Computed values

| Crystal | Space group | System | Functional | Remark | Result |
|---|---|---|---|---|---|
| padmaite (BiPdSe) | - | r2SCAN-relaxed structure | HSE06 | - | ⟨vF⟩ 5.13 ×10⁵ m/s |
| a-HfO2 with an OH site density of 6.7 sites/nm² | - | inhibitor layer of butyl(dimethylamino)dimethylsilane (bound by SiMe2(nBu)(NMe2) + H* → SiC6H15* + C2H7N), surface cell area 1.19 nm² | r2SCAN+rVV10 | this method missed its lab check on layers' densities and losses; one patch of a glass that a learned potential made | full-layer coverage, until sites run out or further molecules gain over 0.7 eV less than the first 2.5 molecules per nm² |
| a free-standing (100) film of 6 cation layers cut from monoclinic (P21/c) ZrO2 | - | with 2 H2O taken up on each face per 28 Å² cell | r2SCAN+rVV10 | not checked against measurements | σ_surf along the 5.23 Å cell vector (tension-positive convention) 0.53 N/m; transverse surface stress (90° to the 5.23 Å cell axis, tensile > 0) -1.05 N/m; absolute value of the shear surface stress τxy with x parallel to the 5.23 Å lattice vector 0.00 N/m |
| amorphous phase of InGaZnO4 (3 K/ps quench) | - | O atom (bonded to 1 In and 2 Ga; 3.89 Å from the defect) at an O vacancy holding one H (charge -1; as H on metal; the missing O was bonded to 1 In, 1 Ga and 2 Zn; nearest metals Zn at 1.6 Å, Zn at 1.9 Å, Ga at 2.2 Å, In at 2.6 Å and Ga at 3.0 Å) | HSE06 on r2SCAN geometries | such values missed their lab check; a learned potential made the glass; metals trap two of the electrons, and in HSE06 such forms are almost never as stable as charge +1 | ¹⁷O quadrupolar coupling constant C_Q 4.41 MHz |
| an isolated pair of neutral Ge and Rb atoms | - | lowest electronic state found, the interaction energy over the bare nuclei's repulsion | scalar-relativistic r2SCAN | not checked against measurements | Coulomb screening function at an internuclear distance of 0.7 Å 0.0244; Coulomb screening function at an internuclear distance of 0.8 Å 0.0165; Coulomb screening function at an internuclear distance of 0.9 Å 0.0117; Coulomb screening function at an internuclear distance of 1 Å 0.00849; Coulomb screening function at an internuclear distance of 1.1 Å 0.00627; Coulomb screening function at an internuclear distance of 1.2 Å 0.00464 |
| Sn atom dissolved interstitially in amorphous AlN | - | εF = Eg/2, referenced to the VBM | PBEsol on r2SCAN geometries | not checked against measurements; a learned potential made the glass | preferred charge state 1 e |
| FeSi-type RuSi | P213 | As on Si's site, with the pure elements as reservoirs | r2SCAN with HSE06 band edges | an unsure finite-size correction; not checked against measurements | formation energy (EF = Eg/2) 1.30 eV; equilibrium charge state for a mid-gap Fermi level 1 e |
| Si–N bond-breaking reaction of Si(NH2)3-NH2 (a cluster representing silicon nitride) with HF and acetic acid in water | - | 1 M pre-complexed etchant, +3 explicit H2O, associative route | PBE0-D3(BJ)/SMD//B3LYP-D4 | this method missed its lab check; the change with temperature is unreliable; ωB97M-V's Si-N barriers are far below those from measured etch rates | log10 of the per-bond transition state theory rate in s⁻¹ at 80 °C with 1 M preformed etchant complex 6.8 |
| the reaction CCHCHCHCCHCHC* → CCHCHCHC* + CHCHC* on Rh(111) | - | - | r2SCAN+rVV10//rev-vdW-DF2 | not checked against measurements; the slab's lower magnetic state isn't used | ΔE_rxn (species adsorbed separately) 0.16 eV |
| the reaction CCHCHCC* → CHCC* + CHC* on Mo(110) | - | - | RPBE//rev-vdW-DF2 | - | Ea from the adsorbed reactant 1.17 eV |
| a 3-atom Ag cluster on Si(111), with one H on each top Si atom | - | unreacted with the surface | r2SCAN+rVV10 | this method missed its lab check; the flat form isn't level | energy of the heaped or upright form less the flat-lying form -0.39 eV |
| the reaction CCHCHCHC* → CHCHC* + CHC* on Al-terminated Al3Ta(110) | - | - | RPBE//rev-vdW-DF2 | not checked against measurements | ΔE_rxn (species adsorbed separately) 0.51 eV |
| O-precovered Ru(0001) (0.25 ML, hcp sites, 2×2) | - | C atom (bonded to 3 H and N; 1.9 Å above the adsorbate-free surface's top heavy atom; one of 7 alike) of intact adsorbed Sn(NMe2)4, adsorbate coverage of 0.99 per nm² | r2SCAN+rVV10 | at best metastable, as a reacted form is lower; a bond of the surface opens | length of the shortest carbon–hydrogen bond 1.09 Å; maximum bond distance r_max(C–H) 1.10 Å; interatomic distance between bonded C and N atoms 1.46 Å |
| cubic CaF2 | - | substitutional silicon on the calcium site (Si_Ca) | HSE06 | this charge state isn't settled | shortest Si–F bond length, q = +2 1.67 Å; displacement of Si from the lattice site in charge state +2 0.53 Å; shortest Si–F bond length, q = 0 1.94 Å; displacement of Si from the lattice site in charge state 0 0.43 Å; shortest Si–F bond length, q = -1 1.87 Å; displacement of Si from the lattice site in charge state -1 0.86 Å |
| Zn-Zr co-doped wurtzite AlN with 8.33% Zn and 8.33% Zr on the cation sites | - | single-domain (0001) epitaxial film, 0% biaxial strain, alloy modeled by one Al40Zn4Zr4N48 SQS | r2SCAN+rVV10 | not checked against measurements | piezoelectric tensor element e33 1.76 C/m²; piezoelectric tensor element e31 -0.66 C/m²; piezoelectric tensor element e15 -0.33 C/m²; e31,f -1.29 C/m² |
| beryllium–cesium neutral-atom pair in isolation | - | pair energy minus the sum of the isolated-atom energies, lowest state found | scalar-relativistic r2SCAN | not checked against measurements | interaction energy at a separation of 1.5 Å 10.40 eV; interaction energy at a separation of 1.6 Å 7.460 eV; interaction energy at a separation of 1.8 Å 4.113 eV; interaction energy at a separation of 2 Å 2.566 eV; interaction energy at a separation of 2.2 Å 1.649 eV; interaction energy at a separation of 2.4 Å 0.863 eV |
| amorphous 1:1:2 indium-gallium-zinc oxide | - | Zn atom (bonded to 4 O; 2.83 Å from the defect) at interstitial H (charge +1; as a hydroxyl; nearest metals Ga at 2.4 Å, Zn at 2.6 Å, Zn at 2.8 Å, Ga at 2.8 Å and In at 3.0 Å) | r2SCAN | not checked against measurements; a learned potential made the glass; without the cell's charged background, about 0.2 eV higher per unit of positive charge; with the core hole its sign may differ | Zn 1s binding energy shift without final-state effects, relative to the Zn average in the defect-free film -0.01 eV; initial-state Zn 1s core-level shift (CLS) from the same atom's binding energy in the pristine structure 0.08 eV |
| O vacancy with added 2 H near the interface of HfO2 on Si(001) | - | 0.3 Å into the amorphous HfO2 from interface 1, the upper (001) face of Si against HfO2 | HISS | one site in one model; the passivant doesn't stay bonded at the defect; its depth differs with its charge; the same calculation in HSE06 missed its lab check | E(+4/+2) − EV, with EV of Si 0.01 eV; E(+2/0) − EV, with EV of Si 0.85 eV |
| gaseous MoBr2(CO) | - | name: dibromo(carbonyl)molybdenum | B2GP-PLYP-D3(BJ)//ωB97X-D3(BJ) | not checked against measurements | first vertical ionization energy 8.32 eV; IP_ad 7.94 eV; EA_ad 2.54 eV; E(neutral) − E(anion) at the anion's equilibrium geometry 2.79 eV |
| indium-doped wurtzite GaN (16.7% of cation sites) | - | single-domain (0001) epitaxial film, +1% biaxial strain, alloy modeled by one Ga40In8N48 SQS | r2SCAN+rVV10 | not checked against measurements | piezoelectric tensor element e33 1.02 C/m²; piezoelectric tensor element e31 -0.39 C/m²; piezoelectric tensor element e15 -0.29 C/m²; e31,f -0.67 C/m² |
| gas-phase oxidative addition MoCp(CO)(NO) + SiH2Cl2 → MoH(SiHCl2)Cp(CO)(NO) | - | - | ωB97X-D3(BJ) | - | bond distance d(Si–H) (reactant 2, reacting bond) 1.47 Å; Mayer bond order of the second reactant's reacting silicon–hydrogen bond 0.94; Si Hirshfeld charge (reactant 2) 0.35 e |
| bare Ta(110) | - | surface Ta atom (bonded to 10 Ta, and to O of the adsorbate; level with the adsorbate-free surface's top heavy atom; one of 3 alike) beside the adsorbed product of the step Ru(dmbd)(CO)3 → Ru(dmbd)(CO)2* + CO* (dmbd = 2,3-dimethylbutadiene), coverage 0.81 per nm² | PBEsol ΔSCF on r2SCAN+rVV10 geometries | its lab check passed, but had no case like this; the product may have lower forms | binding energy of the Ta 4f7/2 photoemission line (zero at the Fermi level, calibrated using one measured line) 22.14 eV; ΔBE(Ta 4f7/2) vs. the substrate peak 0.58 eV |
| reaction Ti(CH3CH(CH3)O)3(NH2)* → Ti(CH3CH(CH3)OH)(CH3CH(CH3)O)2(NH)* on N/Ti-terminated TiN(100) | - | - | optB88-vdW//rev-vdW-DF2 | this method puts whole depositions too far uphill | ΔE_rxn (species adsorbed separately) 1.69 eV |
| O vacancy in the vicinity of the a-InGaZnO4/a-Al2O3 interface | - | distance from interface 1 into the amorphous InGaZnO4: 6.4 Å | HISS | one site in one model; a metastable level in HSE06; the glass itself may hold the carrier; the same calculation in HSE06 missed its lab check | (+1/0) charge transition level above the VBM of amorphous InGaZnO4 2.87 eV |